Simulation summary

Task: estimate the DFT-LDA result for PdPtGe2S4Se2 (Cm).
Answer: hole eff. mass (directional harmonic avg.) 0.958 mₑ

Q: What does LDA (VWN) give for the thallium silver selenide TlAgSe (#129) (remark: doubtful: the gap is so narrow that the bands may be inverted)?
A: The hole eff. mass (directional harmonic avg.) is 0.561 mₑ.

Task: estimate the rVV10 result for Ge1 In1 S3 (#162).
Answer: hole eff. mass (directional harmonic avg.) 0.629 mₑ, Voigt–Reuss–Hill shear modulus 24.74 GPa, Young's modulus E in the Hill approximation 63.15 GPa, C$_{11}$ 97.49 GPa and C$_{12}$ 35.67 GPa

Task: estimate the GGA-PBEsol result for Rb2Na2Mg3ZnAs4 (Fmm2).
Answer: hole eff. mass (directional harmonic avg.) 0.531 mₑ, Voigt–Reuss–Hill shear modulus 14.82 GPa, Young's modulus E in the Hill approximation 36.72 GPa, maximum zone-centre phonon frequency ω$_{max}$ of the modelled cell 330.3 cm^-1, mixing energy relative to RbNaMg$_{2}$As$_{2}$ and RbNaZn$_{2}$As$_{2}$ in the P4mm structure 0.479 meV atom⁻¹ and Poisson's ratio (Hill) 0.239

Task: estimate the GGA-PBEsol result for the silver thallium telluride AgTlTe (#63) (remark: doubtful: the gap is so narrow that the bands may be inverted).
Answer: hole eff. mass (directional harmonic avg.) 0.352 mₑ

Q: What does GGA-PBEsol give for Zr2SSeTe2 (R3m) (remark: doubtful: the gap is so narrow that the bands may be inverted)?
A: The hole eff. mass (directional harmonic avg.) is 0.500 mₑ.

Q: What does HSE12s give for cubic double perovskite Sr$_{2}$MnTeO$_{6}$ (remark: not the ground state; doubtful)?
A: The hole eff. mass (directional harmonic avg.) is 0.682 mₑ.

Q: What does r2SCAN meta-GGA give for BeCd2Se3 (Cc)?
A: The hole eff. mass (directional harmonic avg.) is 0.416 mₑ.